PBE+D3 gives alpha-NbO2 (I41/a) an optical permittivity ε_opt of 13.1. In the lab, it shows an electronic permittivity of 7.4 (low-temperature tetragonal, along c, 298 K, IR reflectance oscillator fit).
PBE+D3 predicts that alpha-CuN3 has an optical permittivity ε_opt of 5.76.